Calculated properties

compound; system; theory; remark; result
RhO(chd)* → Rh(chd)* + O* over the Rh(100) slab; chd: 1,3-cyclohexadiene; harmonic transition-state theory on rev-vdW-DF2; this method missed its lab check on barriers; "log10(kf/s⁻¹) at 200 °C 10.8; log10(kf/s⁻¹) at 300 °C 11.2; log10(kf/s⁻¹) at 400 °C 11.5; common logarithm of the rate constant of the back reaction in s⁻¹ per site, at 300 °C and unit coverages 10.0"
reaction Ru(C2H5)Cp(CO)2* → Ru(cyclo[CCHCHCHCH])(C2H5)(CO)2* + H* on Ru(10-15) precovered with 1.8 (Cp) per nm²; 1.69 nm² cell; harmonic transition-state theory on r2SCAN+rVV10//rev-vdW-DF2; "the same calculation in rev-vdW-DF2 missed its lab check on clean surfaces' barriers; may be too fast, as any rise to the separated fragments isn't counted"; "log10(kf/s⁻¹) at 200 °C 12.4; log10(kf/s⁻¹) at 300 °C 12.2; log10(kf/s⁻¹) at 400 °C 12.1; log10 of the reactive sticking coefficient at 300 °C, neglecting site blocking by the layer 0.0"
H₂* → 2 H* on I-precovered Mo(110) (6.2 I/nm²); 1.12 nm² cell; harmonic transition-state theory on RPBE//rev-vdW-DF2; the reactant is unbound in this method, so this means little; "log10(kf/s⁻¹) at 200 °C 12.8; log10(kf/s⁻¹) at 300 °C 12.9; log10(kf/s⁻¹) at 400 °C 12.9"
elementary step acac* + CH₃OH* -> Hacac* + CH₃O* on the Ir(100) surface; Hacac: acetylacetone (enol), acac: acetylacetonate; harmonic transition-state theory on rev-vdW-DF2; "this method missed its lab check on barriers; close to its periodic image, so may depend on the cell's size"; "common logarithm of the rate constant of the forward reaction in s⁻¹ per site, at 200 °C and unit coverages 7.9; common logarithm of the rate constant of the forward reaction in s⁻¹ per site, at 300 °C and unit coverages 8.5; common logarithm of the rate constant of the forward reaction in s⁻¹ per site, at 400 °C and unit coverages 8.9; common logarithm of the rate constant of the back reaction in s⁻¹ per site, at 300 °C and unit coverages 6.6"